Computed values

3R-gallium(II) selenide, freestanding sheet, layer count 3 by PBE+D3(BJ) → E<sub>vac</sub> − E<sub>VBM</sub> 5.32 eV [experimental value: GaSe (phase not stated): ionisation energy = 5.4 eV]
Al1 Ga1 N1 P1 (space group P3m1, trigonal), Sn<sub>Al</sub> (3-fold site), 1/8 substitution by DFT (PBEsol) → length of lattice vector a 3.541 angstrom, length of lattice vector c 11.50 angstrom, doped-site bond distance d<sub>avg</sub>, averaged over the 3 nearest neighbours 2.290 angstrom, ΔV<sub>atom</sub>/V<sub>atom</sub> 2.771 %
berndtite (tin(IV) sulfide) (space group P-3m1, trigonal), freestanding sheet, layer count 3 by r²SCAN+D3(BJ)-ATM → EA 5.16 eV [experimental value: SnS2 (P-3m1): electron affinity = 4.16 eV (single crystal, 300 K, slight surface contamination, possible band bending, XPS and IPES)]
Al4 Ni1 Ti1 (space group Amm2, orthorhombic) by rSCAN → N(E) within ~0.2 eV of E<sub>F</sub> 0.490 states/eV per atom